Computed values

Within optB88-vdW, LiCuSc2S4 [I-42m] (remark: without LO-TO splitting) is found to have a top optical phonon of 361 cm⁻¹. VNbCN [P4/nmm] was studied in MACE-MPA-0 (machine-learned potential) (remark: doubtful: it relaxed to a cell whose proportions differ from the given one's by over 8%; without LO-TO splitting), where its top optical phonon equals 667 cm⁻¹. SbRh3 [Pm-3m] was studied in DFT (PBEsol) (remark: without LO-TO splitting), where its top optical phonon equals 237 cm⁻¹. Within DFT (PBEsol), barium iron tantalate [Fm-3m] (remark: not the ground state; without LO-TO splitting) is found to have a top optical phonon of 777 cm⁻¹. Cs2FCl [R-3m] was studied in r2SCAN meta-GGA (remark: without LO-TO splitting), where its top optical phonon equals 175 cm⁻¹. Within DFT (PBEsol), ScZnIn2 [P4/mmm] (remark: without LO-TO splitting) is found to have a top optical phonon of 235 cm⁻¹. GaAl5N3As3 [P3m1] was studied in PET-OMat-S (machine-learned potential) (remark: without LO-TO splitting), where its top optical phonon equals 695 cm⁻¹. PbAl2ZrO6 [P-3m1] was studied in MACE-MPA-0 (machine-learned potential) (remark: without LO-TO splitting), where its top optical phonon equals 836 cm⁻¹. PtCu3 [Pm-3m] (3 GPa) was studied in EAM (force field) (remark: without LO-TO splitting), where its top optical phonon equals 281 cm⁻¹. Sr2CuAl [R3m] was studied in HSE06 hybrid DFT (remark: without LO-TO splitting), where its top optical phonon equals 236 cm⁻¹. PbSn [Pmma] was studied in DFT (PBEsol) (remark: without LO-TO splitting), where its top optical phonon equals 167 cm⁻¹. Within r2SCAN meta-GGA, molybdenum trisulfide [Imma] (remark: without LO-TO splitting) is found to have a top optical phonon of 458 cm⁻¹. Within r2SCAN meta-GGA, copper thiophosphate [P-43m] (remark: without LO-TO splitting) is found to have a top optical phonon of 435 cm⁻¹. In the lab, Cu3PS4 (Pmn21) shows a highest zone-centre phonon of 539 cm⁻¹ (298 K, A' mode, IR and Raman). ZrSnO4 [C2/c] was studied in DFT (PBEsol) (remark: without LO-TO splitting), where its top optical phonon equals 705 cm⁻¹. Within vdW-DF2, Be2Si [Fm-3m] (remark: without LO-TO splitting) is found to have a top optical phonon of 397 cm⁻¹. Sb4Se4Br3Cl [Cm] was studied in r2SCAN+D3(BJ) (remark: without LO-TO splitting), where its top optical phonon equals 226 cm⁻¹.